DFT results

Calculations on HgZnSSe [R3m] with DFT (LDA) yield a V/N of 23.2 Å³ per atom.